According to DFT-r2SCAN, ordered Sr0.25Ca0.75AlGe (P-6m2) has a bulk elastic modulus of 52 GPa.
According to DFT-r2SCAN, In3SnO6 (R-3) has a crystallographic density Dx of 6.59 g/cm^3, a formation energy with respect to competing phases of 41 meV/atom and an E_coh of 4.52 eV atom⁻¹.
According to DFT-HSE06, Be2Al2O5 (C222_1) has a computed band gap of 8.0 eV.
At the DFT-r2SCAN level, Ba2ZrSbO6 (R3) shows a formation energy from the elements of -2.9 eV atom⁻¹.
At the r2SCAN+rVV10 level, Lu3Pd7Au2 (P4/mmm) shows a bulk elastic modulus of 158 GPa.
At the DFT-PBEsol level, YZrTiN3 (P3m1) shows a net magnetic moment μ of 0.0 Bohr magnetons per atom.
At the r2SCAN+U level, CdVO3 (Pnma) shows a formation energy from the elements of -2.1 eV atom⁻¹.
According to Boltzmann equation in r2SCAN, CrSi2O5 (Pnma) (temperature: 300) (remark: without scattering by spins) has a direction-averaged lattice contribution to the thermal conductivity at 300 K from Boltzmann transport theory at the r2SCAN level of 4.10 W/mK, a lowest directional κL at 300 K (r2SCAN, phonon BTE) of 1.43 W/mK and a ratio of maximum to minimum directional lattice thermal conductivity at 300 K from the Boltzmann transport equation with the r2SCAN functional of 5.24.
According to r2SCAN+rVV10, the (114) surface of Ba3La2Te10 (I4/mmm) has a γ_surf of 0.5 J m⁻².
At the DFT-r2SCAN level, Ta9B8 (I-4m2) shows an atomic volume of 12 A^3/atom.
At the DFT-r2SCAN level, MgSc(CN2)N (P21/m) shows an atomic volume of 11 A^3/atom.
According to DFT-r2SCAN, VWC (P21212) has a modulus of elasticity in shear of 163 GPa and an E-modulus of 415 GPa.